Simulation summary

r²SCAN gives Y3SnGe3 (space group Cmcm, #63) a mean distance from Sn to its 8 nearest neighbours of 3.057 Å.